r2SCAN+rVV10 predicts that Sr<sub>6</sub>Pb<sub>2</sub>NF (#123) has a volume of 28.6 Å3/atom.
r2SCAN+rVV10 predicts that BeAlAsTe (P3m1) has a volume of 22.7 Å3/atom.
r2SCAN+rVV10 gives GeMo<sub>2</sub>O<sub>7</sub> (#62) a volume of 10.7 Å3/atom.
HSE06 gives Na2SnIrO6 (P21/c) a calculated direct gap E<sub>g</sub>^dir of 1.58 eV.
r²SCAN predicts that the (021) surface of Mn2RhIr (Cmmm) has a surface energy per unit area of 2.22 J m-2.
r2SCAN+rVV10 gives a (10-11)-oriented Cs<sub>2</sub>SrCdI<sub>6</sub> surface (#164) a surface energy per unit area of 0.19 J m-2.
r2SCAN+rVV10 gives CoSi<sub>2</sub>Bi (#164) a crystal density of 7.37 g/cm³, an E<sub>compound</sub> − E<sub>competing</sub> phases of 88 meV per atom, a cohesive energy E<sub>c</sub> of 4.52 eV per atom and a N(E<sub>F</sub>) of 0.24 per eV per atom.
r²SCAN gives HfMnNiZn2Ge4 (Pmm2) (remark: the magnetic order is undecided) a net magnetic moment μ of 0.35 μB per atom.
r²SCAN gives Ac<sub>2</sub>MoO<sub>5</sub> (#62) a calculated direct gap E<sub>g</sub>^dir of 0.89 eV.
r2SCAN+rVV10 predicts that Ta<sub>2</sub>NO<sub>7</sub> (#2) has a volume of 12.3 Å3/atom.
r²SCAN predicts that Ta2VN5 (Pnma) has a volume of 12.2 Å3/atom.
a study of an altermagnet's splitting in HSE06 (with r2SCAN+U's k-mesh correction) predicts that FeO (iron monoxide) (#3) (remark: from a coarse k-mesh) has an average altermagnetic spin splitting (HSE06) of 0.073 eV.
r²SCAN predicts that Ba5TbTe3 (P-1) (remark: 4f moments left out) has a net magnetic moment μ of 0.02 μB per atom.
HSE06 gives Cs<sub>3</sub>CoFe<sub>3</sub>O<sub>8</sub> (#9) a calculated energy band gap of 2.81 eV.
r2SCAN+U gives LiCoMnO<sub>4</sub> (#91) (remark: the magnetic order is undecided) a highest magnetic moment on any atom of 2.65 μ_B, a saturation magnetic polarisation J<sub>s</sub> of 0.54 T and an energetic preference for ferromagnetism over the lowest-lying alternative ordering of 0.0 meV per magnetic atom.
r2SCAN+rVV10 predicts that AgCu<sub>2</sub>PO<sub>4</sub> (#2) has a heat of formation of -1.34 eV per atom.